DFT results

Q: What does DFT (LDA) give for Ba4Mg3Zn (space group P4/mmm)?
A: The C33 is 30.33 GPa, the C44 is 20.75 GPa, the isotropic Poisson ratio (VRH) is 0.241, the polycrystalline longitudinal sound velocity is 3.101 km/s, the isotropic aggregate VS is 1.812 km/s and the θD from the mean sound velocity is 182.3 K.

Task: estimate the DFT-PBEsol result for MoCu5 (space group P-62m) (with the lattice vectors of MoPd5).
Answer: C33 138.4 GPa, C44 30.94 GPa, isotropic Poisson ratio (VRH) 0.268, polycrystalline longitudinal sound velocity 3.622 km/s, isotropic aggregate VS 2.040 km/s and θD from the mean sound velocity 276.9 K